First-principles data

crystal  method  relative volume change on filling with lithium [%]  average lithium insertion voltage [V]  energy of the Li-filled structure relative to competing phases [meV per atom]  number of Li atoms inserted per formula unit  average binding energy E_b of Li inserted into the lattice voids [eV]
alpha-MnMoO4-type CrVO4  r²SCAN+U  7.2  2.02  151  1  2.02